Simulation summary

We ran DFT (r2SCAN) on an O atom (bonded to 1 In, 1 Ga and 1 Zn; 2.69 Å from the defect) at an O vacancy holding one H (charge -1; as H on metal; the missing O was bonded to 1 In, 1 Ga and 2 Zn; nearest metals Ga at 1.9 Å, Zn at 2.1 Å, In at 2.3 Å, Ga at 2.4 Å and Zn at 2.5 Å) in melt-quenched amorphous InGaZnO4 (quench rate 270 K/ps) (remark: such values missed their lab check; a learned potential made the glass; metals trap two of the electrons, and in HSE06 such forms are almost never as stable as charge +1) and found that its C_Q(¹⁷O) is 5.22 MHz and its asymmetry ηQ of the quadrupole coupling tensor is 0.87.